{"compound": "CSe", "space_group": "#62", "system": "at a pressure of 0.5 GPa", "method": "DD-r2SCANH", "computed smallest direct gap [eV]": 4.218}